At the r2SCAN level, a Ga atom (bonded to 4 O at 1.81 to 1.92 Å) in amorphous InGaO_x (In/Ga = 1/5) (defect-free, quenched sample 8) (remark: such values missed their lab check; a learned potential made the glass) shows a NQCC C_Q for Ga-71 of 21.0 MHz and an EFG asymmetry parameter η of 0.33.

At the HSE06 on r2SCAN geometries level, a Ga atom (bonded to 5 O at 1.87 to 2.23 Å) in amorphous Ga-Zn oxide (Ga:Zn = 5:1) (defect-free, quenched sample 6) (remark: such values missed their lab check; a learned potential made the glass) shows a NQCC C_Q for Ga-71 of -11.9 MHz.

At the r2SCAN level, a Ga atom (bonded to 5 O; 3.97 Å from the defect) at an O vacancy holding one H (charge -1; as H on metal; the missing O was bonded to 3 In; nearest metals In at 1.8 Å, In at 2.3 Å, In at 2.5 Å, Zn at 2.9 Å and Ga at 3.0 Å) in amorphous In-Ga-Zn oxide (In:Ga:Zn = 2:3:1) (remark: such values missed their lab check; a learned potential made the glass; metals trap two of the electrons, and in HSE06 such forms are almost never as stable as charge +1) shows a NQCC C_Q for Ga-71 of -8.9 MHz and an EFG asymmetry parameter η of 0.25.

According to HSE06 on r2SCAN geometries, a Ga atom (bonded to 4 O; 3.92 Å from the defect) at interstitial H (charge -1; as a hydroxyl; nearest metals Ga at 2.4 Å, In at 2.7 Å, Ga at 3.0 Å, Ga at 3.3 Å and Ga at 3.4 Å) in amorphous mixed oxide of indium, gallium and zinc in the atomic proportions 1:4:1 (remark: such values missed their lab check; a learned potential made the glass; metals trap two of the electrons, and in HSE06 such forms are almost never as stable as charge +1; includes a lasting rearrangement of the glass) has a NQCC C_Q for Ga-71 of 15.5 MHz.